Crystal, Symmetry, System, experiment, Theory, Remark, Highest-frequency Γ mode without LO–TO splitting [1/cm]
TiO2 (titanium dioxide), R3m, lattice fixed to that of MoO2, "unstrained TiO2 (rutile, P42/mnm): highest zone-centre phonon = 826 cm⁻¹ (single crystal, B2g mode)", r2SCAN+D3(BJ), without LO-TO splitting, 761
GeSi5C5Sn, P3m1, -, -, PET-MAD-S 1.6 (machine-learned potential), without LO-TO splitting, 909
KRbIn2As2O, Cm, +2.25% shear deformation between [010] and [100], -, HSE, without LO-TO splitting, 591
MgPd5, Cmmm, -, -, EAM (force field), without LO-TO splitting, 345